First-principles data

With LDA, we obtain for cadmium incorporated on the aluminum sublattice (9-fold site) in cubic Ti6Rh7Al16 in Fm-3m (1 of 16 replaced) a density of states within about 0.4 eV of the Fermi level of 0.621 states/eV per atom.
With PBEsol, we obtain for the (100) facet of orthorhombic BeHg2Te3 in Cmc21 (13.1-Å-thick slab) a surface energy of 0.16 J/m².
With PBEsol, we obtain for monoclinic Co2Pd2Ni5 in C2/m a lowest optical phonon at the zone centre (negative if imaginary) of 145.9 cm⁻¹.
Calculations on the (10-10) surface of GdLa2O3 in P-3m1 (9.2 Å film) with HSE06 yield a magnetic moment of 1.22 μB per atom.
With HSE06, we obtain for gold incorporated on the palladium sublattice (12-fold site) in tetragonal Pd5InGe in P4/mmm (1 of 20 replaced) a substitution energy of 0.25 eV.
Calculations on the (100) facet of tetragonal LaIrSn3 in I4mm (7.1-Å-thick slab) with optPBE-vdW yield a density of states within about 0.2 eV of the Fermi level of 0.512 states/eV per atom.
With PET-MAD-S 1.6 (machine-learned potential), we obtain for tetragonal LaPtPdAl2 in P4/nmm a bulk modulus of 98 GPa.
With MVS, we obtain for Pt2CuAl in Pmmm a density of states within about 0.4 eV of the Fermi level of 0.229 states/eV per atom.